{"formula": "gas-phase dissociative electron attachment e⁻ + GaMe3(AsH3) → GaMe2(AsH3) + CH3⁻", "xc": "ωB97M-V//ωB97X-D3(BJ)", "remark": "not checked against measurements", "thermochemical threshold energy at 0 K [eV]": 3.23}
{"formula": "appearance of O⁺ from gaseous POBr3 under electron impact (co-products: PBr3 + 2 e⁻)", "xc": "CCSD(T)//ωB97X-D3(BJ)", "remark": "not checked against measurements", "thermochemical threshold energy at 0 K [eV]": 18.58}
{"formula": "gas-phase dissociative ionization e⁻ + BCl(OMe) → B(OMe)⁺ + Cl + 2 e⁻", "xc": "PBE0-D3(BJ)//ωB97X-D3(BJ)", "remark": "not checked against measurements", "thermochemical threshold energy at 0 K [eV]": 12.23}
{"formula": "gas-phase dissociative electron attachment e⁻ + TiCpCl3 → TiCpCl2 + Cl⁻", "xc": "r²SCAN-D4//ωB97X-D3(BJ)", "remark": "not checked against measurements", "thermochemical threshold energy at 0 K [eV]": 0.29}
{"formula": "gas-phase DEA reaction SeO2F2 + e⁻ → SeO2F + F⁻", "xc": "B2GP-PLYP-D3(BJ)//ωB97X-D3(BJ)", "remark": "not checked against measurements", "thermochemical threshold energy at 0 K [eV]": -0.04}
{"formula": "gas-phase dissociative ionization e⁻ + BH2(NEt2) → BH2 + NEt2⁺ (rearranged) + 2 e⁻", "xc": "ωB97M-V//ωB97X-D3(BJ)", "remark": "not checked against measurements", "thermochemical threshold energy at 0 K [eV]": 10.72}
{"formula": "the gas-phase dissociative electron attachment e⁻ + GeMe3(OiPr) → GeMe2(OiPr)⁻ + CH3", "xc": "B2GP-PLYP-D3(BJ)//ωB97X-D3(BJ)", "remark": "not checked against measurements", "thermochemical threshold energy at 0 K [eV]": 1.83}
{"formula": "the gas-phase ion-pair formation e⁻ + dmae → CH2NMe2⁻ + HCHO⁺ + e⁻", "case": "parent molecule: 2-dimethylaminoethoxyl radical", "xc": "ωB97M-V//ωB97X-D3(BJ)", "remark": "not checked against measurements", "thermochemical threshold energy at 0 K [eV]": 11.26}